Crystal & Symmetry & Theory & Remark & Energy of formation [eV per atom] & experiment \\
\hline
Y$_2$S$_3$ & Pbcn, #60 & LDA & doubtful: it includes the strain energy of another functional's geometry & -2.20 & Y2S3 (P21/m): formation enthalpy = -1180 kJ/mol (298 K) \\
Y$_2$ScAlO$_6$ & R3, #146 & r²SCAN & - & -3.70 & - \\
TaMoS4 & Pmmn & GGA-PBE & doubtful: it includes the strain energy of another functional's geometry & -1.02 & - \\
MnVO$_3$ & R3c, #161 & LAK & doubtful: it includes the strain energy of another functional's geometry & -2.51 & - \\